First-principles data

Cu2Ag2AuZn2 in C2/m by DFT-r2SCAN -> interband contribution to ε2 at 0.5 eV 66, interband contribution to ε2 at 0.75 eV 47, interband contribution to ε2 at 1 eV 29, interband contribution to ε2 at 1.25 eV 13, interband contribution to ε2 at 1.5 eV 6.4, interband contribution to ε2 at 2 eV 2.6